{"formula": "Ge(100)-(2×1):H with one H bonded to each Ge of every dimer", "case": "loss peak (mostly the Ge-H stretch of GeH bonded to three Ge) in the infrared difference spectrum (after less before, reacting groups only, field normal to the surface, 20 cm-1 line width) of the step Ge-H* + HfCl4 → Ge-Cl* + HfHCl3, 1.3 nm² surface cell", "xc": "r²SCAN+rVV10", "remark": "the product may have lower forms", "band position (harmonic approximation) [cm^-1]": 2057}